DFT results

1. BaP4 (space group P2_1/c): GGA-PBEsol bulk modulus 39 GPa
2. HfCdMg5O8 (space group Immm): MACE-MPA-0 (machine-learned potential) bulk modulus 121 GPa
3. InRb2CsBr2Cl2 (space group P2/m): GGA-PBEsol bulk modulus 16 GPa
4. NiZrGe (space group P-62m): GGA-PBEsol bulk modulus 165 GPa
5. Mg2Zn2CdS5 (space group Cm): GGA-PBEsol bulk modulus 65 GPa
6. HfTiSnO6 (space group P312): SevenNet-l3i5 (machine-learned potential) bulk modulus 191 GPa
7. SnV2Ti (space group Ama2): SevenNet-0 (machine-learned potential) (remark: doubtful: the cell is unstable against strain in DFT) bulk modulus 139 GPa
8. Al2Ga2P2BiSb (space group Pmm2): HISS bulk modulus 71 GPa
9. Tl2AlH5 (space group P4/mmm): LDA bulk modulus 31 GPa
10. Ag2CaS2 (space group I4_1/amd): PET-OMAD-S (machine-learned potential) bulk modulus 49 GPa
11. AuCaAs (space group P6_3mc): SevenNet-l3i5 (machine-learned potential) bulk modulus 51 GPa
12. inverse perovskite SnCa3O: PET-OMAD-S (machine-learned potential) bulk modulus 59 GPa